DFT results

r2SCAN meta-GGA gives orthorhombic NiSbF (space group Pmn2$_{1}$) an asymptotic Curie temperature of -181 K.
r2SCAN meta-GGA gives tetragonal NbV$_{2}$Sn (space group P4/mmm) (remark: The state that began with all its spins parallel has moments of quite other sizes, and lies 58 meV per spin above this order in r2SCAN, which is far more than in the model. So its spins don't follow the model, and none of these values can be relied on) an asymptotic Curie temperature of 606 K.